Simulation summary

| crystal | symmetry | case | method | work function [eV] |
|---|---|---|---|---|
| SnFeNb | #62 | (0 1 0) face | r²SCAN | 4.34 |
| ZrMg2N2 | #164 | (10-12) face | r2SCAN+rVV10 | 2.77 |
| MgCu2Si2 | I4/mmm | (112) surface | r²SCAN | 4.67 |
| Ni9SiTe2 | #139 | (1 1 6) face, spin polarisation off | r²SCAN | 4.69 |
| CrNb4S4 | I4/m | (110) surface | r²SCAN | 3.60 |
| BePt2Li | #225 | (3 3 1) face | GGA-PBEsol | 4.12 |
| CaPtBi | F-43m | (110) surface | r2SCAN+rVV10 | 3.62 |
| AgCa3O | #221 | (2 1 0) face | r²SCAN | 2.82 |
| VMo | Pm-3m | (211) surface | r²SCAN | 4.00 |
| Sc2MoAl3 | R-3m | (11-20) surface | r²SCAN | 4.24 |
| Al5Pd2 | #139 | (1 1 0) face | GGA-PBEsol | 4.58 |
| Zr2W3Re | P4332 | (310) surface | r²SCAN | 3.93 |
| AlCu2Sr2 | #71 | (2 3 1) face | r²SCAN | 2.70 |
| MnCuS2 | #12 | (1 1 -3) face | r²SCAN | 5.55 |
| W3CsTe3 | #176 | (10-10) face | r2SCAN+rVV10 | 2.61 |
| PtHg | P4/mmm | (111) surface | r²SCAN | 4.49 |